{"compound": "BeScAlTiO6", "space_group": "P212121", "method": "r²SCAN", "D_calc [g/cm3]": 3.86, "energy above the convex hull of competing phases [meV atom⁻¹]": 7, "E_coh per atom [eV per atom]": 6.70}
{"compound": "NaAuGe2Cl6", "space_group": "Pa-3", "system": "window: 120 400", "method": "r²SCAN", "scattering efficiency S of the strongest band at Raman shifts from 120 to 400 cm⁻¹ [10⁻⁹ per cm and steradian]": 241.7, "total Raman scattering efficiency in the 120–400 cm⁻¹ range (excluding LO modes) [10⁻⁹ per cm and steradian]": 717.6, "Raman area ratio A_peak/A_total (strongest peak within 120–400 cm⁻¹ over full spectrum) [%]": 15, "maximum zone-center phonon frequency without the nonanalytic correction [1/cm]": 389}
{"compound": "OsZnGaGe", "space_group": "P42nm", "method": "r²SCAN", "D_calc [g/cm3]": 9.43, "E_coh per atom [eV per atom]": 4.19, "DOS at the Fermi level [per eV per atom]": 0.031}
{"compound": "TeO2", "space_group": "P41212", "system": "wavelength: 193", "method": "HSE06", "n(193 nm, HSE06)": 2.37, "optical birefringence at a wavelength of 193 nm based on the HSE06 electronic structure": 0.450}
{"compound": "yttrium oxytelluride", "space_group": "I4/mmm", "system": "(001) face", "method": "r²SCAN", "ionization potential (IP) [eV]": 6.16}
{"compound": "beta-lead dioxide", "space_group": "P42/mnm", "method": "r2SCAN, with independent particles", "imaginary part of the film's refractive index at 365 nm": 0.54, "index of refraction of the film at 365 nm": 2.48}
{"compound": "Ge4Re3Te3", "space_group": "Im-3m", "method": "r2SCAN+rVV10", "total magnetic moment per atom [μ_B/atom]": 0.00}
{"compound": "MgAl10N2O19", "space_group": "C2/m", "method": "r2SCAN+rVV10", "formation energy [eV per atom]": -2.75}
{"compound": "GeSiB5", "space_group": "C2", "method": "G0W0 from r2SCAN", "theoretical direct–fundamental quasiparticle gap difference (G₀W₀, electron–hole interaction neglected) [eV]": 0.69}
{"compound": "NiGaO2", "space_group": "P21/m", "method": "r²SCAN", "shear elastic modulus [GPa]": 72, "elastic modulus [GPa]": 190}
{"compound": "AgBaBiTe3", "space_group": "Pnma", "system": "temperature: 300", "method": "Boltzmann equation in PET-MAD, on a structure that the potential relaxed and DFT didn't", "average fractional linewidth Γ/ω at room temperature from the phonon BTE with an ML potential [%]": 10.82}
{"compound": "CaNbN2", "space_group": "R-3m", "method": "r²SCAN", "V/N [Å3/atom]": 12.1}
{"compound": "TiTa5B12", "space_group": "R-3m", "method": "r²SCAN", "formation energy [eV per atom]": -0.77}
{"compound": "TiV5C6", "space_group": "C2/m", "method": "linear response in r2SCAN", "λ": 0.86}
{"compound": "Au2SbAsTe2", "space_group": "P1", "method": "r2SCAN+rVV10", "total magnetic moment per atom [μ_B/atom]": 0.00}
{"compound": "MnFeCoNiB4", "space_group": "Pm", "method": "r²SCAN", "formation energy [eV per atom]": -0.28}
{"compound": "Nb6IrSi", "space_group": "P-4m2", "method": "r²SCAN", "shear elastic modulus [GPa]": 100, "elastic modulus [GPa]": 260}
{"compound": "Sr2RuC18H18Br2Cl4", "space_group": "P-1", "method": "r2SCAN+rVV10", "formation energy [eV per atom]": -0.46}
{"compound": "Ba2SnSbO6", "space_group": "Fm-3m", "method": "r2SCAN+rVV10", "V/N [Å3/atom]": 14.6}
{"compound": "CaCo2GeO6", "space_group": "R-3", "method": "r2SCAN+rVV10", "D_calc [g/cm3]": 4.81, "energy above the convex hull of competing phases [meV atom⁻¹]": -6, "E_coh per atom [eV per atom]": 5.33}
{"compound": "In2BiTe", "space_group": "P4/mmm", "system": "temperature: 300", "method": "self-consistent phonons (a learned potential corrected by r2SCAN, on DFT's structure as the potential relaxed it when warm)", "SCPH lowest static phonon frequency of the superlattice at room temperature with an interatomic potential corrected to the r2SCAN level [1/cm]": 20, "lowest cell-doubling ω_static (SCPH, 300 K, r2SCAN-corrected MLP) [1/cm]": 20, "static SCPH frequency of the lowest zone-center optical mode at room temperature using an r2SCAN-corrected MLIP [1/cm]": 22, "degree of anharmonicity at room temperature with zero-point vibrations included (SCPH, ML potential corrected to r2SCAN)": 0.38, "SCPH atomic volume at room temperature using an r2SCAN-corrected potential [Å3/atom]": 31.02, "SCPH lattice vibrational free energy at room temperature (r2SCAN-corrected machine-learned force field) [meV atom⁻¹]": -85.6}
{"compound": "Na6AlAs3", "space_group": "P63/m", "method": "r²SCAN", "shear elastic modulus [GPa]": 14, "elastic modulus [GPa]": 36}
{"compound": "gallium vanadate", "space_group": "P21/c", "method": "a learned potential, harmonic, on a structure that the potential relaxed and DFT didn't", "wavenumber of the lowest-lying q = 0 optical phonon computed with an ML potential (negative for an unstable mode) [1/cm]": 62, "highest zone-centre mode wavenumber from an ML force field neglecting LO/TO splitting [1/cm]": 1053, "minimum phonon frequency over cell-doubling q-points with a machine-learned interatomic potential (negative values denote imaginary frequencies) [1/cm]": 37, "largest imaginary phonon frequency from a machine-learning potential (given as negative, 0 if none) [1/cm]": 0, "maximum phonon frequency (machine-learning potential) [1/cm]": 1069, "mean phonon frequency ⟨ω⟩ (MLIP) [1/cm]": 413}
{"compound": "MgGa4Al7Nb3O24", "space_group": "Cm", "system": "(10-1) face", "method": "r²SCAN", "surface energy σ [J m-2]": 1.29}